Calculations on CH3OH(ads) → CH3O(ads) + H(ads) on acetylacetonate-covered Ir(111) (1.9 ligands/nm²) (1.61 nm² cell, acac: acetylacetonate) with harmonic transition-state theory on RPBE//rev-vdW-DF2 (remark: the barrier may be too high, as the path starts above the reactants' lowest state) yield a log10(k_rev/s⁻¹) at 300 °C, per site at unit coverages of 9.5.
Calculations on the dissociation of adsorbed Rh(hfac) into adsorbed Rh(CF3C(O)CC(CF3)O) and adsorbed H on Rh(100) (hfac: hexafluoroacetylacetonate) with harmonic transition-state theory on rev-vdW-DF2 (remark: this method missed its lab check on barriers; a bond is so stretched that an adsorbate may be little more than its pieces; a ligand is bound by another atom than usual; the barrier may be far too high, as the path may not begin at the reactant's lowest pose) yield a log10(k_rev/s⁻¹) at 300 °C, per site at unit coverages of 4.6.
With harmonic transition-state theory on r2SCAN+rVV10//rev-vdW-DF2, we obtain for the surface reaction SiHCl3* → SiHCl2* + Cl* on silicon-terminated tetragonal MoSi2(112) precovered with 2.4 (CH3)3CN/nm² (1.65 nm² cell) (remark: the same calculation in rev-vdW-DF2 missed its lab check on clean surfaces' barriers; the layer rearranges into a higher form than its reference, and a lower one may exist; the barrier may be too low, as DFT didn't follow the whole path) a log10(k_rev/s⁻¹) at 300 °C, per site at unit coverages of -9.3.
Calculations on dissociation of adsorbed Si2H6 into 2 adsorbed SiH3 on Ru(0001) at a Cl precoverage of 5.9 nm⁻² (1.02 nm² cell) with harmonic transition-state theory on optB88-vdW//rev-vdW-DF2 (remark: the same calculation in rev-vdW-DF2 missed its lab check on clean surfaces' barriers; the barrier may be too low, as DFT didn't follow the whole path) yield a log10(k_rev/s⁻¹) at 300 °C, per site at unit coverages of 1.0 and a log10 of the reactive sticking coefficient at 300 °C, neglecting site blocking by the layer of 0.0.
Calculations on CO* → C* + O* on F-precovered Mo(110) (10.7 F atoms/nm²) (1.12 nm² cell) with harmonic transition-state theory on optB88-vdW//rev-vdW-DF2 (remark: the same calculation in rev-vdW-DF2 missed its lab check on clean surfaces' barriers; the layer has a lower arrangement that the search missed) yield a log10(k_rev/s⁻¹) at 300 °C, per site at unit coverages of -12.3.
Calculations on the reaction SiH3N(C(CH3)(NCH(CH3)2))(CH(CH3)2)* → iPr-amd* + SiH3* on Co/Si-terminated CoSi2(110) (iPr-amd: N,N'-diisopropylacetamidinate) with harmonic transition-state theory on r2SCAN+rVV10//rev-vdW-DF2 (remark: the same calculation in rev-vdW-DF2 missed its lab check on barriers; the path may rise further; it probably has a faster way to split; only an estimate, as no saddle converged) yield a log10(k_rev/s⁻¹) at 300 °C, per site at unit coverages of -4.6 and a log10 of the reaction probability per gas-surface collision at 300 °C of -0.2.